{"formula": "orthorhombic BaLaCuTe3", "sg": "Pnma", "xc": "a search for surface states (r²SCAN+rVV10)", "remark": "may differ on a face or cut of like energy", "surface band gap (semilocal DFT) [eV]": 0.62}
{"formula": "bytízite (Cu3SbSe3)", "xc": "a search for surface states (r²SCAN)", "remark": "may differ on a face or cut of like energy", "surface band gap (semilocal DFT) [eV]": 0.70}
{"formula": "monoclinic Th(NO3)2(OH)2·2H2O", "sg": "C2/c", "xc": "a search for surface states (r²SCAN)", "remark": "may differ on a face or cut of like energy", "surface band gap (semilocal DFT) [eV]": 4.15}
{"formula": "double perovskite La2MgGeO6", "xc": "a search for surface states (r²SCAN)", "remark": "may differ on a face or cut of like energy", "surface band gap (semilocal DFT) [eV]": 3.81}